crystal & symmetry & method & remark & highest hole effective mass in any crystal direction [m0] \\
\hline
K4TeO5 & P-1 & r2SCAN & or more & 50 \\